Simulation summary

We ran optB88-vdW//rev-vdW-DF2 on CH3NH(ads) → CH2NH(ads) + H(ads) on Si-terminated Mo3Si(110) (remark: the same calculation in rev-vdW-DF2 missed its lab check) and found that its Ea from the adsorbed reactant is 1.15 eV.
When the surface reaction SiH3CH3* → SiH2CH3* + H* on the Si-terminated IrSi(011) surface (axes b < a < c) is calculated with RPBE//rev-vdW-DF2 (remark: the saddle has no imaginary mode on a rigid slab; it probably has a faster way to split; the saddle is mainly another motion than the bond's breaking; the reactant is unbound in this method, so this means little), the Ea from the adsorbed reactant is 0.10 eV.